First-principles data

1. HfNb₂B₆ (P6/mmm): r2SCAN C11 610 GPa, C12 104 GPa, C13 172 GPa, C33 436 GPa, C44 243 GPa
2. Ca₂Ni₂In (Immm): r2SCAN C11 113 GPa, C12 59.8 GPa, C13 51.9 GPa, C22 110 GPa, C23 33.3 GPa, C33 75.9 GPa
3. Ir2Zn2B (P4/mbm): r2SCAN C11 346 GPa, C12 236 GPa, C13 129 GPa, C33 304 GPa, C44 60.9 GPa, C66 112 GPa
4. Sr₄Bi₂O (P2₁/m): r2SCAN+rVV10 C11 52.0 GPa, C12 12.5 GPa, C13 19.3 GPa, C22 48.0 GPa, C23 14.5 GPa, C33 73.9 GPa
5. Ta₂V₂C₃ (C2/m): r2SCAN C44 155 GPa, C55 88.5 GPa, C66 229 GPa, C15 39.5 GPa, C25 -21.2 GPa, C35 3.3 GPa
6. CoS6F2 (P-1): r2SCAN+rVV10 C11 41.3 GPa, C12 14.8 GPa, C13 2.6 GPa, C22 64.8 GPa, C23 20.1 GPa, C33 63.7 GPa
7. La₅Pt₂As (I4/mcm): r2SCAN C11 81.1 GPa, C12 56.6 GPa, C13 43.1 GPa, C33 68.9 GPa, C44 18.0 GPa, C66 20.6 GPa
8. Sc₅Se₆ (C2/m): r2SCAN C11 133 GPa, C12 34.0 GPa, C13 47.0 GPa, C22 135 GPa, C23 47.0 GPa, C33 121 GPa